DFT results

ruarsite (RuAsS) (P21/c) was studied in r2SCAN meta-GGA, where its density equals 7.09 g/cm³, its decomposition energy (negative if stable) equals -22 meV atom⁻¹ and its crystal binding energy relative to isolated atoms equals 4.63 eV per atom. In experiments on it, the density is 7.08 g/cm³ (arsenopyrite type, 298 K, X-ray density).

Within r2SCAN+rVV10, Pb3SnTe4 (Pm-3m, cubic) is found to have a density of 7.72 g/cm³, a decomposition energy (negative if stable) of 5 meV atom⁻¹ and a crystal binding energy relative to isolated atoms of 3.28 eV per atom.

Pr2Rh2Cu (Cmce) was studied in r2SCAN meta-GGA, where its density equals 8.77 g/cm³, its decomposition energy (negative if stable) equals -14 meV atom⁻¹ and its DOS(E_F) equals 0.60 per eV per atom.

Within r2SCAN meta-GGA, Al4CaSm (F-43m, cubic) is found to have a density of 3.93 g/cm³, a decomposition energy (negative if stable) of 14 meV atom⁻¹ and a DOS(E_F) of 0.56 per eV per atom.

Within r2SCAN meta-GGA, praseodymium indate perovskite is found to have a density of 7.28 g/cm³ and a decomposition energy (negative if stable) of -30 meV atom⁻¹.

Bi2Sb2Se3 (R-3m, rhombohedral) was studied in r2SCAN+D4, where its density equals 7.23 g/cm³, its decomposition energy (negative if stable) equals 137 meV atom⁻¹ and its DOS(E_F) equals 0.09 per eV per atom.

Within r2SCAN meta-GGA, As2Ge3Ti6 (Ibam, orthorhombic) is found to have a density of 6.29 g/cm³, a decomposition energy (negative if stable) of 60 meV atom⁻¹, a crystal binding energy relative to isolated atoms of 4.94 eV per atom and a DOS(E_F) of 0.54 per eV per atom.

Within r2SCAN meta-GGA, N4Sc5 (R-3m, rhombohedral) is found to have a density of 4.01 g/cm³, a decomposition energy (negative if stable) of 16 meV atom⁻¹, a crystal binding energy relative to isolated atoms of 6.30 eV per atom and a DOS(E_F) of 0.28 per eV per atom.